First-principles data

## MgTa2S4 in Imm2, no. 44, at 12 gigapascals
HSE06 results
lattice constant a: 3.226 Å
lattice constant b: 12.88 Å
lattice constant c: 5.534 Å
density: 7.427 g/cm³
mean distance to the nearest neighbour: 2.419 Å
shortest distance from Mg to its first shell of neighbours: 2.462 Å

## V2MoO8 in C2/m, no. 12, at 2 gigapascals
r2SCAN results
lattice constant a: 19.12 Å
lattice constant b: 3.699 Å
lattice constant c: 3.836 Å
density: 3.987 g/cm³
mean distance to the nearest neighbour: 1.757 Å
shortest distance from Mo to its first shell of neighbours: 1.849 Å

## TiMn2Fe5 in I4/mmm, no. 139
r2SCAN results
remark: doubtful: it relaxed to a cell whose proportions differ from the given one's by over 8%
net magnetic moment: 2.37 μB/atom

## C4Se6 in P2_1/c, no. 14
rVV10 results
density: 3.895 g/cm³
mean distance to the nearest neighbour: 1.765 Å
lattice constant a: 6.352 Å
lattice constant b: 6.711 Å
lattice constant c: 10.80 Å
β of the conventional cell: 104.8 °

## C3H20N4O10 in Fmm2, no. 42, at 3 gigapascals
r2SCAN+D3(BJ) results
lowest optical phonon at the zone centre (negative if imaginary): 67.90 cm⁻¹

## Fe2Sb3 in R-3c, no. 167, biaxially strained by -1.5% in the (0001) plane
rVV10 results
net magnetic moment: 0.26 μB/atom

## lanthanum yttriate in P-6m2, no. 187, biaxially strained by +1.6% in the (0001) plane
PBEsol results
hole mass (harmonic mean over directions): 1.609 m_e
energy relative to the unstrained cell: 6.481 meV/atom
mean in-plane stress, positive in tension: 3.247 GPa

## Ag8Ni in I4/mmm, -1.5% biaxial strain in the (001) plane
PBEsol results
density of states within about 0.2 eV of the Fermi level: 0.327 states/eV per atom
energy relative to the unstrained cell: 1.789 meV/atom
mean in-plane stress, positive in tension: -1.196 GPa